| Compound | Theory | Shortest nearest-neighbor distance across the interface [Å] | Potential step due to the interface dipole [eV] |
|---|---|---|---|
| CuS(0001) (P6_3/mmc)/Bi2Se3(0001) (R-3m) interface | r²SCAN+rVV10 | 2.58 | 0.0135 |